Ru5Rh in C2/m, (100) surface, 9.4 Å film by HSE06 -> work function Φ 4.57 eV
Pd8Au2Te in C2/m, (110) surface, 11.6 Å film by r2SCAN -> work function Φ 4.85 eV
(11-20)-oriented C2N2Nb3Ta surface in No. 187, 4.5 Å film by mBEEF -> work function Φ 4.02 eV
(10-11)-oriented Ag2Mg6Pt surface in No. 164, 11.0 Å film by PBEsol -> work function Φ 3.38 eV
TiAl8 in I4/mmm, (100) surface, 8.6 Å film by r2SCAN -> work function Φ 4.20 eV
ClSbTe in No. 156, free-standing 2D crystal, 3 layers by TASK (remark: doubtful) -> work function Φ 6.95 eV
(11-20)-oriented GeLaRh surface in No. 194, 4.2 Å film by HSE06 -> work function Φ 3.79 eV
AlNi5Se2, free-standing 2D crystal by PBEsol -> work function Φ 4.76 eV
(110)-oriented AlAuScZn surface in No. 216, 11.4 Å film by r2SCAN -> work function Φ 4.21 eV
(110)-oriented BiSTe surface in No. 12, 8.2 Å film by LDA (remark: doubtful) -> work function Φ 4.47 eV
(001)-oriented HfGa2-type Al2Ti surface, 18.1 Å film by WC -> work function Φ 4.30 eV
(11-20)-oriented C2InSnTi4 surface in No. 187, 7.8 Å film by HSE06 -> work function Φ 3.49 eV